Simulation summary

Calculations on GdAgS₂ (space group R3m) (under biaxial strain of -3.6% in the (0001) plane) with LAK yield a magnetic moment per atom of 1.75 μB/atom.
With GGA-PBE, we obtain for WMn₃O₈ (space group C2/m) (same cell size and shape as CrMn₃O₈) a magnetic moment per atom of 0.26 μB/atom.
Calculations on CoNiAl₂ (space group P2/m) (under biaxial strain of +1.5% in the (010) plane, other dimensions fixed) with GGA-PBEsol yield a magnetic moment per atom of 0.19 μB/atom.
Calculations on Co₂Ge (dicobalt germanide) (space group Pnma) with GGA-PBE yield a magnetic moment per atom of 0.40 μB/atom.
With GGA-PBE, we obtain for Fe₃SSe₂ (space group P-6m2) (uniaxially strained by -1.6% along [1-100]) a magnetic moment per atom of 1.08 μB/atom.
Calculations on CoPd₂Ni₃ (space group Amm2) with vdW-DF-cx yield a magnetic moment per atom of 0.75 μB/atom.
With GGA-PBE, we obtain for MoCr₃O₈ (space group P2/m) (ε = -2.4% along [001], all other strain components zero) a magnetic moment per atom of 0.59 μB/atom.
With r²SCAN, we obtain for Co₅Ag₆Cu (space group P3m1) (under biaxial strain of -2.4% in the (10-10) plane) a magnetic moment per atom of 0.78 μB/atom.
Calculations on TaVS5 (space group Pm) with GGA-PBEsol yield a magnetic moment per atom of 0.03 μB/atom.
Calculations on Ba₂RuTaO₆ (space group Fm-3m) (uniaxially strained by +3% along [001]) with GGA-PBE yield a magnetic moment per atom of 0.10 μB/atom.
Calculations on TiVO4 (space group I-4m2) with GGA-PBEsol yield a magnetic moment per atom of 0.16 μB/atom.
Calculations on Fe₉PtNi₂ (space group P4/mmm) (at p = 5 GPa) with GGA-PBEsol yield a magnetic moment per atom of 1.96 μB/atom.
With TPSS, we obtain for Mn6Co2CN (space group P4/mmm) a magnetic moment per atom of 1.92 μB/atom.
Calculations on KNdTe₂ (space group R-3m) with GGA-PBEsol yield a magnetic moment per atom of 0.75 μB/atom.
With GGA-PBE, we obtain for MgLa₁₂Fe₆ (space group Immm) a magnetic moment per atom of 0.10 μB/atom.
With rSCAN, we obtain for Li3FeN2 (space group Ibam) (+1.8% shear strain between [001] and [100]) a magnetic moment per atom of 0.39 μB/atom.